Calculated properties

rev-vdW-DF2 predicts that an ordered monolayer of C6H6O (R-OH → RO* + H*, R = phenyl, H* on a surface anion) on bare tetragonal SrTiO3(001), TiO2-ended (3.3 molecules per nm², 1 per cell) (remark: this kind of calculation missed its lab check; such changes were mostly too negative) has a ΔWF upon coating (vacuum-level offset, band bending not included) of -0.32 eV.

r2SCAN+rVV10 on rev-vdW-DF2 geometries predicts that an ordered monolayer of the carboxylic acid C12H25NO2 (R-COOH → RCOO* + H*, R = 11-aminoundecyl, H* on a surface anion) on bare rutile TiO2(110) (2.61 molecules per nm², 1 per cell) (remark: this kind of calculation missed its lab check; sensitive to the slab's thickness; such changes were mostly too negative) has a ΔWF upon coating (vacuum-level offset, band bending not included) of -2.03 eV.

BEEF-vdW on rev-vdW-DF2 geometries gives an ordered monolayer of the carboxylic acid C19H38O2 (R-COOH → RCOO* + ½ H2, R = octadecyl) on pristine TiN(100) (3.2 molecules per nm², 2 per cell) (remark: this kind of calculation missed its lab check; such changes were mostly too negative) a work function shift relative to the uncoated surface of 0.29 eV.

r2SCAN+rVV10 on rev-vdW-DF2 geometries gives an ordered monolayer of the sulfonic acid C6H6O3S (R-SO3H → RSO3* + ½ H2, R = phenyl) on clean Pt(111) single-crystal surface (5 molecules per nm², 2 per cell) (remark: this kind of calculation missed its lab check; such changes were mostly too negative; includes a rearrangement of the surface) a work function shift relative to the uncoated surface of -2.96 eV.